Compound & Case & Theory & Remark & Standard deviation over atoms of the initial-state As 3d shift [eV] \\
\hline
Al2O3 film on the In0.5Ga0.5As(110) substrate & mean line of the regular As atoms inside the In0.5Ga0.5As in a stack & PBEsol on HSE06 geometries & one small model of the interface; the alloy is an ordered stand-in & 0.05 \\